First-principles data

hydroxylated m-ZrO2(-111), OH_br density = 4.5 nm⁻² (br = bridging), reaction O-H* + HfCl4 → O-HfCl3* + HCl (first ligand exchange), lateral cell area of 1.33 nm² | rev-vdW-DF2//r2SCAN+rVV10 (remark: not checked against measurements; a more strongly bound state lies off this path) | ΔE_ads before reaction (negative if bound) -2.70 eV
glassy InGaZnO4, O atom (bonded to 1 Ga and 3 Zn; 2.87 Å from the defect) at an O vacancy holding two H (charge 0; as two H on metals; the missing O was bonded to 1 In, 1 Ga and 1 Zn; nearest metals Ga at 1.8 Å, Zn at 2.2 Å, In at 2.3 Å, Zn at 2.8 Å and Ga at 3.6 Å) | LAK on r2SCAN geometries (remark: such values missed their lab check; a learned potential made the glass; includes a lasting rearrangement of the glass) | ¹⁷O NMR quadrupolar coupling parameter C_Q -2.35 MHz
bare C54-TiSi2(001), N atom (bonded to H and 2 C, and to Ti of the surface) of intact adsorbed pyrrole, coverage 0.64 per nm² | r2SCAN+rVV10 (remark: the thin slab distorts; the surface is metastable, as it has a lower form) | bonded N–H distance 1.02 angstrom | distance from N to its nearest bonded C neighbour 1.44 angstrom | maximum N–C bond length 1.51 angstrom | length of the N-Ti bond to the substrate 2.24 angstrom | z coordinate relative to the highest non-hydrogen atom of the slab without adsorbate 2.1 angstrom
otherwise H-passivated Si(001)-(2×1) surface, band of the bend of GeH bonded to Ge and two Si (2 modes per cell) at the reacting site after the step SiH4(g) → SiH3* + H* (at the two atoms of one dimer (bare Ge and bare Ge)), A_cell = 2.4 nm² | PBEsol (remark: not checked against measurements; the product may have lower forms) | IR band intensity per simulation cell (electric field along the surface normal) 0.4 km/mol
monoclinic (P21/c) Hf0.5Zr0.5O2, clamped to the polar phase's (101) plane at -1% biaxial strain, in its own lowest orientation, one quasi-random Hf16Zr16O64 cell | r2SCAN+rVV10 (remark: the monoclinic phase is strongly distorted) | mass per unit volume 7.851 g cm⁻³ | effective frequency of the polar phonons 212 cm⁻¹
hexagonal Zn in #194, decohesion between adjacent (0001) planes, interlayer spacing 2.46 Å at the cleavage plane | r2SCAN | rigid decohesion energy at an opening of 1.4 Å 0.467 J/m2 | rigid decohesion energy at an opening of 1.9 Å 0.582 J/m2 | rigid decohesion energy at an opening of 2.6 Å 0.672 J/m2 | rigid decohesion energy at an opening of 3.6 Å 0.714 J/m2 | unrelaxed cleavage energy at full separation 0.720 J/m2
Si2N2O with an amorphous structure, reaction Si-N + H2O → Si-OH + H-N of one molecule with one Si-N bond, one site selected as typical, initial bond length 1.75 Å, attacked Si linked to 1 O and 3 N, leaving-group N to 3 Si at 87° and 134° to the bond being broken | r2SCAN+rVV10 (remark: this method missed its lab check on reaction energies; a learned potential made the glass; other bonds change too; the attacked bond doesn't fully break) | ΔE_rxn (vs. free molecule + empty glass, negative = favourable) 0.57 eV
a-In-Ga-O (cation ratio In:Ga = 3:1), O atom (of a hydroxyl; neighbours Ga at 1.91 Å (which has 4 O), In at 2.22 Å (6 O), In at 2.27 Å (6 O); H at 0.994 Å; 0.99 Å from the defect) at interstitial H (charge +1; as a hydroxyl; nearest metals Ga at 2.3 Å, In at 2.6 Å, In at 2.8 Å, In at 3.0 Å and In at 3.0 Å) | LAK on r2SCAN geometries (remark: such values missed their lab check; a learned potential made the glass) | ¹⁷O NMR quadrupolar coupling parameter C_Q -5.19 MHz | η (EFG) 0.31
Si0.5Ge0.5(100)-(2×1), with one Cl on each dimer atom, GeH4 adsorbed, 1.22 nm² cell | transition-state theory on optB88-vdW//r2SCAN+rVV10 (remark: not checked against measurements; one random arrangement of the alloy) | Arrhenius desorption activation energy of the intact molecule at 250 °C 0.08 eV | log10 of the rate constant for non-dissociative desorption in s⁻¹ at 150 °C 12.3 | log10 of the rate constant for non-dissociative desorption in s⁻¹ at 250 °C 12.5 | log10 of the rate constant for non-dissociative desorption in s⁻¹ at 350 °C 12.6 | log10 of the rate constant for non-dissociative desorption in s⁻¹ at 450 °C 12.6
Pca2_1 Hf0.5Zr0.5O2(001) ferroelectric capacitor with Si-terminated CoSi2(001) electrodes under short-circuit boundary conditions, 8 cation planes thick, ordered alloy, fluorite-type CoSi2 strained to fit the film, abrupt single-domain model, polarization counted from cubic fluorite, with 1 O removed for each outermost cation at its top interface, polarized away from the top interface, planes counted from the interface that the polarization points away from | r2SCAN+rVV10 (remark: not checked against measurements; the electrode is strained by up to 5.1%) | average cation Bader charge in cation layer 1 2.26 e | average cation Bader charge in cation layer 2 2.66 e | average cation Bader charge in cation layer 3 2.67 e | average cation Bader charge in cation layer 4 2.67 e | average cation Bader charge in cation layer 5 2.67 e | average cation Bader charge in cation layer 6 2.67 e
glassy Ga2O3, Ga atom (bonded to 4 O and 1 H; to 5 O without the defect; 1.73 Å from the defect) at an O vacancy holding one H (charge +1; as H on metal; the missing O was bonded to 3 Ga; nearest metals Ga at 1.7 Å, Ga at 1.8 Å, Ga at 2.4 Å, Ga at 3.0 Å and Ga at 3.1 Å) | LAK on r2SCAN geometries (remark: such values missed their lab check; a learned potential made the glass; includes a lasting rearrangement of the glass) | ⁷¹Ga QCC (C_Q) 20.8 MHz
protolytic elimination of HCl from HfCl4 + N2H4 to form Hf(NH2NH)Cl3 in the gas phase | CCSD(T)//ωB97X-D3(BJ) (remark: the same calculation in ωB97M-V missed its lab check on activation energies; the saddle lies below the separated products; its basis overbinds saddles with such heavy atoms, so the barrier is probably too low) | activation enthalpy at 298 K relative to the separated reactants on the singlet surface 8.9 kJ mol⁻¹
gas-phase dissociative ionization e⁻ + WO2Me → W(O)Me + O⁺ + 2 e⁻ | r2SCAN-D4//ωB97X-D3(BJ) (remark: not checked against measurements) | 0 K thermochemical threshold energy 21.35 eV
a free-standing (011) film of 8 cation layers cut from polar orthorhombic (Pca21) Hf0.5Zr0.5O2, polar axis c, Hf and Zr in alternate planes, at -1.5% biaxial strain, with 1 × (OH⁻ added on the positive face and H⁺ added on the negative face) per 36 Å² cell | r2SCAN+rVV10 (remark: not checked against measurements) | mean nearest-neighbor cation–anion distance in cation layer 1 from the polarization's positive face 2.076 angstrom | mean nearest-neighbor cation–anion distance in cation layer 2 from the polarization's positive face 2.122 angstrom | mean nearest-neighbor cation–anion distance in cation layer 3 from the polarization's positive face 2.133 angstrom | mean nearest-neighbor cation–anion distance in cation layer 4 from the polarization's positive face 2.130 angstrom | mean nearest-neighbor cation–anion distance in cation layer 5 from the polarization's positive face 2.129 angstrom | mean nearest-neighbor cation–anion distance in cation layer 6 from the polarization's positive face 2.129 angstrom
polar Pca2₁ phase of HfO2 with 18.8 cat.% Sn, no applied stress, one quasirandom Hf26Sn6O64 supercell, single-domain homogeneous reversal, Pbcm-mediated, O crossing from one side of the cation planes to the other | r2SCAN (remark: the same calculation in r2SCAN+rVV10 missed its lab check; real films switch at far lower fields) | homogeneous-switching coercive field from the path's steepest slope, forward 17.3 MV/cm | intrinsic coercive field from the maximum slope of the switching path, backward 17.0 MV/cm
(111) surface of L1_2 Al3Lu with one O adatom per cell, A = 120 Å² per surface cell | r2SCAN + Boltzmann transport (remark: this method missed its lab check on pure metals) | surface diffuseness 1 − p (0 = fully specular) 0.743 | Δρ·d per surface, thick-film limit 16.30 μΩ cm nm | diffuse scattering cross-section per defect, σ_diff 12.2 Å² | defect contribution to resistivity times film thickness, relative to the clean surface and normalized to 1 defect/nm² 2.67 μΩ cm nm